{"compound": "CdCuAg4", "space_group": "C2/m", "method": "PET-MAD-S 1.6 (machine-learned potential)", "remark": "without LO-TO splitting", "highest zone-center phonon [cm-1]": 172}
{"compound": "LaRu2Ge2", "space_group": "I4/mmm", "method": "DFT (PBEsol)", "remark": "without LO-TO splitting", "highest zone-center phonon [cm-1]": 288}
{"compound": "LaCu2Ag3", "space_group": "P6/mmm", "method": "SevenNet-l3i5 (machine-learned potential)", "remark": "without LO-TO splitting", "highest zone-center phonon [cm-1]": 199}
{"compound": "Sc6Sb2PS3", "space_group": "C2/m", "system": "on the lattice of Sc6As2PS3", "method": "DFT (PBEsol)", "remark": "without LO-TO splitting", "highest zone-center phonon [cm-1]": 368}
{"compound": "NbTiSi2", "space_group": "Pmn2_1", "method": "PET-MAD-S 1.6 (machine-learned potential)", "remark": "without LO-TO splitting", "highest zone-center phonon [cm-1]": 458}
{"compound": "InGaB2N4", "space_group": "Amm2", "system": "+2.4% uniaxial strain along [010]", "method": "r2SCAN+D3(BJ)-ATM", "remark": "without LO-TO splitting", "highest zone-center phonon [cm-1]": 938}
{"compound": "In2As", "space_group": "P6_3/mmc", "method": "MACE-MPA-0 (machine-learned potential)", "remark": "without LO-TO splitting", "highest zone-center phonon [cm-1]": 108}
{"compound": "rock-salt MgSe", "space_group": "Fm-3m", "system": "+1.2% uniaxial strain along [001]", "method": "DFT (PBEsol)", "remark": "without LO-TO splitting", "highest zone-center phonon [cm-1]": 196}
{"compound": "Cu3O", "space_group": "P6_322", "system": "on the lattice of Cu3N", "method": "DFT (PBEsol)", "remark": "without LO-TO splitting", "highest zone-center phonon [cm-1]": 425}
{"compound": "SnSi7", "space_group": "P-4m2", "system": "+2.4% biaxial strain in the (001) plane", "method": "DFT (PBEsol)", "remark": "without LO-TO splitting", "highest zone-center phonon [cm-1]": 458}
{"compound": "ZrVN2", "space_group": "Pmma", "method": "SevenNet-0 (machine-learned potential)", "remark": "without LO-TO splitting", "highest zone-center phonon [cm-1]": 695}
{"compound": "WTi2Al", "space_group": "P4_2/mmc", "method": "PET-OMAD-S (machine-learned potential)", "remark": "without LO-TO splitting", "highest zone-center phonon [cm-1]": 322}
{"compound": "MgYSc2O", "space_group": "P4/mmm", "method": "MACE-MPA-0 (machine-learned potential)", "remark": "without LO-TO splitting", "highest zone-center phonon [cm-1]": 362}
{"compound": "3R delafossite YCuO2", "system": "+3% shear strain between [11-20] and [1-100]", "method": "DFT (PBEsol)", "remark": "without LO-TO splitting", "highest zone-center phonon [cm-1]": 674}
{"compound": "LaBr2", "space_group": "R3m", "system": "+1.2% biaxial strain in the (0001) plane", "method": "rVV10", "remark": "without LO-TO splitting", "highest zone-center phonon [cm-1]": 172}
{"compound": "PdSn2", "space_group": "Fm-3m", "method": "r2SCAN meta-GGA", "remark": "without LO-TO splitting", "highest zone-center phonon [cm-1]": 138}
{"compound": "BiSbOS2", "space_group": "P4/nmm", "method": "rVV10", "remark": "without LO-TO splitting", "highest zone-center phonon [cm-1]": 458}
{"compound": "ordered Mg0.5Hg0.5GeAs2", "space_group": "I-4", "system": "+2.4% uniaxial strain along [001]", "method": "PET-OMAD-S (machine-learned potential)", "remark": "without LO-TO splitting", "highest zone-center phonon [cm-1]": 286}
{"compound": "ZnMoN2", "space_group": "P6_3/mmc", "method": "PET-MAD-S 1.6+D3(BJ) (machine-learned potential)", "remark": "without LO-TO splitting", "highest zone-center phonon [cm-1]": 752}
{"compound": "TiIrCoIn", "space_group": "F-43m", "method": "DFT (PBEsol)", "remark": "without LO-TO splitting", "highest zone-center phonon [cm-1]": 218}
{"compound": "Ba2SrNa", "space_group": "Pmmm", "method": "DFT-LDA", "remark": "without LO-TO splitting", "highest zone-center phonon [cm-1]": 128}
{"compound": "ordered Sn0.875Ge0.125", "space_group": "Cm", "system": "at 2 GPa", "method": "PET-OMat-S (machine-learned potential)", "remark": "without LO-TO splitting", "highest zone-center phonon [cm-1]": 211}
{"compound": "ordered AlP0.5As0.5", "space_group": "P3m1", "system": "on the lattice of Ga2PAs", "method": "DFT (PBEsol)", "remark": "without LO-TO splitting", "highest zone-center phonon [cm-1]": 461}
{"compound": "Cs2CaCd2S4", "space_group": "C2/m", "system": "+1.2% uniaxial strain along [100]", "method": "r2SCAN meta-GGA", "remark": "without LO-TO splitting", "highest zone-center phonon [cm-1]": 293}
{"compound": "ordered Hf0.5Ti0.5Zn", "space_group": "Fm-3m", "method": "WC", "remark": "without LO-TO splitting", "highest zone-center phonon [cm-1]": 227}
{"compound": "CsSrInBr6", "space_group": "P312", "method": "r2SCAN meta-GGA", "remark": "without LO-TO splitting", "highest zone-center phonon [cm-1]": 180}
{"compound": "FePt2Ni", "space_group": "P4/mmm", "system": "+1% biaxial strain in the (001) plane", "method": "EAM (force field)", "remark": "without LO-TO splitting", "highest zone-center phonon [cm-1]": 240}
{"compound": "IrN2", "space_group": "P21/c", "method": "B3LYP+SOC", "remark": "without LO-TO splitting", "highest zone-center phonon [cm-1]": 908}
{"compound": "RbY2InS4", "space_group": "P-6m2", "system": "+1% biaxial strain in the (11-20) plane", "method": "r2SCAN meta-GGA", "remark": "without LO-TO splitting", "highest zone-center phonon [cm-1]": 309}
{"compound": "NaGeSb", "space_group": "P6_3mc", "system": "+1% biaxial strain in the (0001) plane", "method": "DFT (PBEsol)", "remark": "without LO-TO splitting", "highest zone-center phonon [cm-1]": 214}
{"compound": "ordered Hg0.8Zn0.2S", "space_group": "I-4m2", "system": "+0.5% uniaxial strain along [100]", "method": "Stillinger-Weber (force field)", "remark": "without LO-TO splitting", "highest zone-center phonon [cm-1]": 429}
{"compound": "LaPdBi", "space_group": "F-43m", "method": "r2SCAN meta-GGA", "remark": "without LO-TO splitting", "highest zone-center phonon [cm-1]": 125}